Computed values

At the PBEsol level, MoWO4 (Imm2) (remark: doubtful) shows a lattice constant c of 8.328 Å.

At the HISS level, HfRuNiSi2 (I-4m2) shows a calculated band gap of 0.0 eV.

At the rVV10 level, Zr2SnS5Te (P1) shows a lowest optical phonon at the zone centre (negative if imaginary) of 41.84 cm⁻¹.

According to r2SCAN+rVV10, SnPb2STe2 (P3m1) (ε_biax = -0.8% in the (0001) plane) has an energy relative to the unstrained cell of 0.883 meV/atom and a mean in-plane stress, positive in tension of -0.587 GPa.

According to PBEsol, PbHfSr4O8 (P2/m) has an electron effective mass of 0.52 m_e.

At the r²SCAN level, SnGe12Si3 (P3m1) (ε_biax = +1.5% in the (0001) plane) shows a lattice constant a of 4.069 Å, a lattice constant c of 26.25 Å, a density of 4.740 g/cm³, a mean distance to the nearest neighbour of 2.454 Å, a shortest distance from Si to its first shell of neighbours of 2.398 Å and a longest distance from Si to its first shell of neighbours of 2.469 Å.

According to PBEsol, GaAlNa2S4 (I-4) has a volume of 22 Å³/atom.

According to evGW@r2SCAN, SrLa2S2F4 (I4/mmm) (+1% biaxial strain in the (001) plane) has a calculated band gap of 4.5 eV.

According to LDA, Nb3Ta3Li2O16 (C2) (remark: doubtful: it includes the strain energy of another functional's geometry) has a formation energy of -3.1 eV/atom.

At the HLE17 level, Al2CaBa2As4 (C2/m) shows an electron effective mass of 0.36 m_e.

According to HSE06, GeSi7C2 (R3m) (ε_biax = -2% in the (0001) plane) has a volume of 16 Å³/atom.

According to r²SCAN, Sc2TeS (R3m) (-1% biaxial strain in the (11-20) plane) (remark: doubtful: the average over energy may be far from the value at the Fermi level itself, and can even change the other way) has a density of states within about 0.2 eV of the Fermi level of 0.206 states/eV per atom.

At the HISS level, ScGaN2 (Pmm2) shows a calculated smallest direct gap of 3.143 eV.

At the PBEsol level, Ga3AgBa (I4mm) (remark: doubtful) shows a Drude plasma energy (along c) of 4.464 eV.

According to SevenNet-0 (machine-learned potential), GaCdCaSr (F-43m) has a volume of 29 Å³/atom.

At the PBEsol level, In4CuNi (P4/mmm) shows a density of states within about 0.2 eV of the Fermi level of 0.352 states/eV per atom, a Drude plasma energy (mean over directions) of 7.441 eV, a Drude plasma energy (in the basal plane) of 7.568 eV, a Drude plasma energy (along c) of 7.178 eV, a resistivity times mean free path, ρλ (mean over directions) of 9.887 10⁻¹⁶ Ω m² and a resistivity times mean free path, ρλ (in the basal plane) of 9.549 10⁻¹⁶ Ω m².

According to HSE06, Ga2In5N5As2 (R3m) (external pressure of 3 GPa) has a density of states within about 0.4 eV of the Fermi level of 0.074 states/eV per atom.

At the BEEF-vdW level, CaAg2InS4 (I-42m) shows a formation energy of -0.8 eV/atom.

At the DD-RSH-CAM level, Bi4SOSe2Cl4 (Cm) (+4.5% axial strain in the [001] direction) shows a calculated band gap of 2.4 eV.

At the SevenNet-0 (machine-learned potential) level, La2AsS (P4/mmm) shows a volume of 27 Å³/atom.

At the HSE06 level, CdBe4Te5 (I-4m2) (-0.8% axial strain in the [001] direction) shows a calculated band gap of 2.4 eV.

At the SevenNet-0 (machine-learned potential) level, tantalum disilicide (Fddd) (remark: without LO-TO splitting) shows a highest zone-center phonon of 329 cm-1.

According to r²SCAN, AlAu6Zr (P4/mmm) has a volume of 18 Å³/atom.

At the r²SCAN level, yttrium zirconate (C2/m) shows a lattice constant a of 6.941 Å, a lattice constant b of 9.440 Å, a lattice constant c of 5.564 Å, a density of 4.367 g/cm³, a mean distance to the nearest neighbour of 2.026 Å and a β of the conventional cell of 99.83 °.

Measurements on unstrained SrSiO3 (C2/c) find a static permittivity of 7 (approximate value). At the PBEsol level, alpha-strontium metasilicate (C2/c) (ε_biax = +2.4% in the (001) plane) shows a static dielectric constant of 8.

At the LDA level, OsAgCsO4 (I-4) (remark: doubtful: it includes the strain energy of another functional's geometry) shows a formation energy of -1.0 eV/atom.

At the r²SCAN level, ZnPdAuMg (F-43m) shows a density of states within about 0.2 eV of the Fermi level of 0.300 states/eV per atom, a mean Fermi velocity of 11.63 10⁵ m/s, a Drude plasma energy (mean over directions) of 8.419 eV and a resistivity times mean free path, ρλ (mean over directions) of 8.318 10⁻¹⁶ Ω m².

At the rMS-RPBEl level, MgZn3O2S2 (C2) (remark: doubtful: it includes the strain energy of another functional's geometry) shows an energy of mixing from Zn2OS and Mg2OS in the I-42d structure of -4.852 meV/atom.

According to r²SCAN, Li2NaTaS4 (P-42m) (+1.5% biaxial strain in the (001) plane) has a lowest optical phonon at the zone centre (negative if imaginary) of 64.94 cm⁻¹, a mean electronic relative permittivity of 2.582, a long-wavelength refractive index (mean over directions) of 1.607 and a birefringence (extraordinary less ordinary index) of -0.082.

According to r²SCAN, SrPt2In2 (I4/mmm) has a density of 10.16 g/cm³, a mean distance to the nearest neighbour of 2.831 Å, a lattice constant a of 4.445 Å, a lattice constant c of 11.70 Å and a mean distance from the Pt site to its 5 nearest neighbours of 2.721 Å.

According to HSE03, Rb2SF4Cl2 (I4/m) has a calculated band gap of 2.9 eV.

At the r²SCAN level, RuCaSr3N4 (P1) shows a density of 4.822 g/cm³, a mean distance to the nearest neighbour of 2.180 Å, a lattice constant a of 6.435 Å, a lattice constant b of 6.806 Å, a lattice constant c of 8.557 Å and a mean distance from Ca to its 4 nearest neighbours of 2.425 Å.